DFT results

| compound | case | method | remark | result |
|---|---|---|---|---|
| amorphous In-Zn oxide (In:Zn = 1:5) | Zn atom (neighbours O at 1.93, 1.96 and 2.01 Å; H at 1.75 Å; nearest metal Zn at 2.85 Å; 1.75 Å from the defect) at an O vacancy holding one H (charge +1; as H on metal; the missing O was bonded to 2 In and 2 Zn; nearest metals Zn at 2.0 Å, Zn at 2.0 Å, In at 2.2 Å, In at 2.9 Å and Zn at 3.2 Å) | r²SCAN | such values missed their lab check; a learned potential made the glass | quadrupole coupling C_Q of ⁶⁷Zn 7.5 MHz; field-gradient asymmetry η 0.66 |
| a-In–Ga–Zn–O with cation ratio In:Ga:Zn = 2:1:2 | O atom (bonded to 1 In, 2 Ga and 1 Zn; 3.52 Å from the defect) at interstitial H (charge +1; as a hydroxyl; nearest metals Ga at 2.4 Å, Zn at 2.4 Å, Ga at 2.9 Å, Zn at 3.0 Å and In at 3.3 Å) | LAK on r2SCAN geometries | such values missed their lab check; a learned potential made the glass; the sign means little, as η is near 1 | quadrupole coupling C_Q of ¹⁷O -1.79 MHz |